Computed values

When the (100) surface of YSi (Pnma) (ending in Y over Si) is calculated with r2SCAN, the surface energy σ is 1.8 J m-2.
We ran r2SCAN on the (001) face of Pt$_{4}$BaAs$_{6}$ (No. 15) (terminated by half a plane of BaPt$_{2}$, with As beneath) and found that its surface energy σ is 1.5 J m-2.
When the (010) face of Ti$_{5}$La$_{5}$O$_{17}$ (No. 58) (O-terminated, with LaO beneath) is calculated with r2SCAN, the surface energy σ is 0.7 J m-2.
When the (101) face of CuAg$_{2}$SbS$_{4}$ (No. 121) (terminated by half a plane of Cu, with S beneath) is calculated with r2SCAN, the surface energy σ is 0.3 J m-2.
We ran r2SCAN+rVV10 on the (01-12) surface of Li(O2)4 (R-3m) (ending in 2 O over 2 O and Li) and found that its surface energy σ is 0.4 J m-2.
We ran r2SCAN on the (001) face of In$_{6}$IrSr (No. 51) (terminated by half a plane of In, with In beneath) and found that its surface energy σ is 0.8 J m-2.
We ran r2SCAN on the (111) face of Ir$_{2}$CaB$_{2}$ (No. 70) (Ca-terminated, with B beneath) and found that its surface energy σ is 1.6 J m-2.
When the (10$\bar{1}$3) face of 1T-vanadium diselenide (Se-terminated, with Se, V and Se beneath) is calculated with r2SCAN+rVV10, the surface energy σ is 0.4 J m-2.
When the (11$\bar{2}$0) face of Be$_{3}$ZnKF$_{9}$ (No. 188) (terminated by half a plane of Be$_{2}$F$_{4}$, with F beneath) is calculated with r2SCAN, the surface energy σ is 0.7 J m-2.
We ran r2SCAN on the (10-10) surface of Bi3ScO6 (R-3) (ending in Bi over Bi, O (out of 3 O), O, 2 O (out of 3 O) and BiO) and found that its surface energy σ is 0.4 J m-2.
We ran r2SCAN on the (110) face of AlInZnO$_{4}$ (No. 63) (ZnAl-terminated, with O beneath) and found that its surface energy σ is 1.2 J m-2.
When the (001) surface of K2CdCr2O8·2H2O (P-1) (ending in H over 2 O) is calculated with r2SCAN, the surface energy σ is 0.2 J m-2.
When the (0001) face of 1T-vanadium disulfide (S-terminated, with V beneath) is calculated with r2SCAN+rVV10, the surface energy σ is 0.2 J m-2.
We ran r2SCAN on the (100) face of In$_{2}$Au (No. 11) (In-terminated, with In and Au beneath) and found that its surface energy σ is 0.5 J m-2.
When the (110) face of NH$_{4}$BePO$_{4}$ (ammonium beryllium phosphate) (No. 33) (terminated by half a plane of O, with 2 H beneath) is calculated with r2SCAN, the surface energy σ is 0.5 J m-2.
When the (10$\bar{1}$7) face of Sc$_{4}$SeS$_{2}$ (No. 166) (Sc-terminated, with S beneath) is calculated with r2SCAN, the surface energy σ is 0.7 J m-2.
We ran r2SCAN on the (11$\bar{2}$0) face of Al(IO$_{3}$)$_{3}$ (aluminum iodate) (No. 173) (terminated by half a plane of Al, with O beneath) and found that its surface energy σ is 0.7 J m-2.
We ran r2SCAN on the (10$\bar{1}$0) face of InSc$_{4}$N$_{3}$ (No. 194) (terminated by In (out of Sc$_{2}$InN$_{2}$), with 2 Sc (out of Sc$_{4}$N$_{2}$), 2 N (out of Sc$_{2}$InN$_{2}$), Sc$_{2}$In (out of Sc$_{2}$InN$_{2}$), Sc$_{2}$N$_{2}$ (out of Sc$_{4}$N$_{2}$), Sc$_{2}$N$_{2}$ (out of Sc$_{2}$InN$_{2}$) and Sc$_{2}$InN$_{2}$ beneath) and found that its surface energy σ is 1.5 J m-2.
We ran r2SCAN on the (10$\bar{1}$) face of RhScLa$_{2}$O$_{6}$ (No. 14) (terminated by 2 O, with O beneath) and found that its surface energy σ is 1.5 J m-2.
We ran r2SCAN+U on the (010) face of Mn$_{2}$CaSrO$_{6}$ (No. 26) (terminated by 2 O, with O beneath) and found that its surface energy σ is 1.4 J m-2.
When the (110) surface of Mn2FeGe3 (Cmmm) (ending in half a plane of MnGe over Ge) is calculated with r2SCAN, the surface energy σ is 1.4 J m-2.
When the (010) face of AlPd$_{4}$Ni (No. 65) (terminated by 2 Pd, with NiAl beneath) is calculated with r2SCAN, the surface energy σ is 1.6 J m-2.
We ran r2SCAN on the (120) face of FeNbGe (No. 38) (terminated by half a plane of Fe, with Nb beneath) and found that its surface energy σ is 2.1 J m-2.
We ran r2SCAN on the (110) surface of NaH (Fm-3m) (ending in half a plane of NaH over NaH) and found that its surface energy σ is 0.4 J m-2.